DFT-HSE06 run on Mg2InTaO6 (space group R3, rhombohedral) finished: lattice thermal conductivity in its best direction at 300 K by the Boltzmann equation in HSE06 = 8.36 W/(m K)
DFT-HSE06 run on Sc3AlO6 (space group R-3, rhombohedral), temperature: 300 finished: lattice thermal conductivity in its best direction at 300 K by the Boltzmann equation in HSE06 = 17.85 W/(m K), mean lattice thermal conductivity with one isotope of each element at 300 K by the Boltzmann equation in HSE06 = 17.20 W/(m K), share of the heat-carrying phonons' scattering that is by four-phonon collisions at 300 K by the Boltzmann equation in HSE06 = 2.2 %, free path beyond which half of the heat is carried at 300 K by the Boltzmann equation in HSE06 = 57.9 nm, lattice thermal conductivity along a at 300 K by the Boltzmann equation in HSE06 = 17.85 W/(m K), lattice thermal conductivity along b at 300 K by the Boltzmann equation in HSE06 = 17.85 W/(m K)
DFT-HSE06 run on AgZn2GaS4 (space group I-42m) finished: lattice thermal conductivity in its best direction at 300 K by the Boltzmann equation in HSE06 = 5.84 W/(m K)
DFT-HSE06 run on stannite Cu2HgGeTe4, temperature: 300 (remark: k-mesh untested) finished: lattice thermal conductivity in its best direction at 300 K by the Boltzmann equation in HSE06 = 2.94 W/(m K), mean lattice thermal conductivity with one isotope of each element at 300 K by the Boltzmann equation in HSE06 = 2.75 W/(m K), lattice thermal conductivity along a at 300 K by the Boltzmann equation in HSE06 = 2.94 W/(m K), lattice thermal conductivity along b at 300 K by the Boltzmann equation in HSE06 = 2.94 W/(m K), lattice thermal conductivity along c at 300 K by the Boltzmann equation in HSE06 = 2.30 W/(m K)
DFT-HSE06 run on Cu2CdGeSeS3 (space group Cm, monoclinic), temperature: 300 finished: lattice thermal conductivity in its best direction at 300 K by the Boltzmann equation in HSE06 = 4.91 W/(m K), mean lattice thermal conductivity with one isotope of each element at 300 K by the Boltzmann equation in HSE06 = 4.45 W/(m K), share of the heat-carrying phonons' scattering that is by four-phonon collisions at 300 K by the Boltzmann equation in HSE06 = 15.3 %, free path beyond which half of the heat is carried at 300 K by the Boltzmann equation in HSE06 = 130.1 nm, lattice thermal conductivity along a at 300 K by the Boltzmann equation in HSE06 = 4.91 W/(m K), lattice thermal conductivity along b at 300 K by the Boltzmann equation in HSE06 = 4.58 W/(m K)
DFT-HSE06 run on stillwellite-type LaGeBO5 (space group P31, trigonal) finished: lattice thermal conductivity in its best direction at 300 K by the Boltzmann equation in HSE06 = 4.86 W/(m K)
DFT-HSE06 run on GaAl2N3 (space group Cmc21, orthorhombic), temperature: 300 finished: lattice thermal conductivity in its best direction at 300 K by the Boltzmann equation in HSE06 = 119.36 W/(m K), mean lattice thermal conductivity with one isotope of each element at 300 K by the Boltzmann equation in HSE06 = 115.12 W/(m K), share of the heat-carrying phonons' scattering that is by four-phonon collisions at 300 K by the Boltzmann equation in HSE06 = 1.7 %, free path beyond which half of the heat is carried at 300 K by the Boltzmann equation in HSE06 = 652.1 nm, lattice thermal conductivity along a at 300 K by the Boltzmann equation in HSE06 = 105.09 W/(m K), lattice thermal conductivity along b at 300 K by the Boltzmann equation in HSE06 = 108.86 W/(m K)
HSE06+D3 run on InOBr (space group Pmmn, orthorhombic), temperature: 300 finished: lattice thermal conductivity in its best direction at 300 K by the Boltzmann equation in HSE06 = 7.32 W/(m K), mean lattice thermal conductivity with one isotope of each element at 300 K by the Boltzmann equation in HSE06 = 5.14 W/(m K), share of the heat-carrying phonons' scattering that is by four-phonon collisions at 300 K by the Boltzmann equation in HSE06 = 21.8 %, free path beyond which half of the heat is carried at 300 K by the Boltzmann equation in HSE06 = 14.7 nm, lattice thermal conductivity along a at 300 K by the Boltzmann equation in HSE06 = 7.32 W/(m K), lattice thermal conductivity along b at 300 K by the Boltzmann equation in HSE06 = 7.24 W/(m K)
DFT-HSE06 run on chalcopyrite MgSiAs2 (space group I-42d, tetragonal), temperature: 300 finished: lattice thermal conductivity in its best direction at 300 K by the Boltzmann equation in HSE06 = 19.99 W/(m K), mean lattice thermal conductivity with one isotope of each element at 300 K by the Boltzmann equation in HSE06 = 20.19 W/(m K), share of the heat-carrying phonons' scattering that is by four-phonon collisions at 300 K by the Boltzmann equation in HSE06 = 10.9 %, free path beyond which half of the heat is carried at 300 K by the Boltzmann equation in HSE06 = 227.8 nm, lattice thermal conductivity along a at 300 K by the Boltzmann equation in HSE06 = 19.99 W/(m K), lattice thermal conductivity along b at 300 K by the Boltzmann equation in HSE06 = 19.99 W/(m K)
DFT-HSE06 run on Ti2VO4 (space group Cmmm, orthorhombic), temperature: 300 (remark: without scattering by spins) finished: lattice thermal conductivity in its best direction at 300 K by the Boltzmann equation in HSE06 = 26.82 W/(m K), mean lattice thermal conductivity with one isotope of each element at 300 K by the Boltzmann equation in HSE06 = 22.77 W/(m K), lattice thermal conductivity along a at 300 K by the Boltzmann equation in HSE06 = 17.83 W/(m K), lattice thermal conductivity along b at 300 K by the Boltzmann equation in HSE06 = 26.82 W/(m K), lattice thermal conductivity along c at 300 K by the Boltzmann equation in HSE06 = 22.82 W/(m K)
HSE06+D3 run on BiInTe (space group P-3m1, trigonal), temperature: 300 (remark: without scattering by electrons) finished: lattice thermal conductivity in its best direction at 300 K by the Boltzmann equation in HSE06 = 3.35 W/(m K), mean lattice thermal conductivity with one isotope of each element at 300 K by the Boltzmann equation in HSE06 = 2.66 W/(m K), lattice thermal conductivity along a at 300 K by the Boltzmann equation in HSE06 = 3.35 W/(m K), lattice thermal conductivity along b at 300 K by the Boltzmann equation in HSE06 = 3.35 W/(m K), lattice thermal conductivity along c at 300 K by the Boltzmann equation in HSE06 = 1.25 W/(m K)
DFT-HSE06 run on AgIn2AsS2 (space group I-4m2, tetragonal) finished: lattice thermal conductivity in its best direction at 300 K by the Boltzmann equation in HSE06 = 3.23 W/(m K)
DFT-HSE06 run on Ba2In2O5 (space group Ima2, orthorhombic), temperature: 300 finished: lattice thermal conductivity in its best direction at 300 K by the Boltzmann equation in HSE06 = 2.68 W/(m K), mean lattice thermal conductivity with one isotope of each element at 300 K by the Boltzmann equation in HSE06 = 2.54 W/(m K), share of the heat-carrying phonons' scattering that is by four-phonon collisions at 300 K by the Boltzmann equation in HSE06 = 10.0 %, free path beyond which half of the heat is carried at 300 K by the Boltzmann equation in HSE06 = 39.7 nm, lattice thermal conductivity along a at 300 K by the Boltzmann equation in HSE06 = 2.49 W/(m K), lattice thermal conductivity along b at 300 K by the Boltzmann equation in HSE06 = 2.46 W/(m K)
DFT-HSE06 run on CdP2 (space group Pna21) finished: lattice thermal conductivity in its best direction at 300 K by the Boltzmann equation in HSE06 = 11.13 W/(m K)
DFT-HSE06 run on Mg3MoN4 (space group Pmn21, orthorhombic) finished: lattice thermal conductivity in its best direction at 300 K by the Boltzmann equation in HSE06 = 41.66 W/(m K)
DFT-HSE06 run on La2(CN2)NCl (space group Cmmm, orthorhombic) finished: lattice thermal conductivity in its best direction at 300 K by the Boltzmann equation in HSE06 = 4.67 W/(m K)